Q: What does DFT-r2SCAN give for TaFeNiIr [Pmmm]?
A: The site moments (Ta) is -0.34 μB, the site moments (Fe) is 2.35 μB, the site moments (Ni) is 0.05 μB and the site moments (Ir) is 0.12 μB.

Task: estimate the r2SCAN+U result for FeGe2O4 [P4_122].
Answer: site moments (Fe) 3.42 μB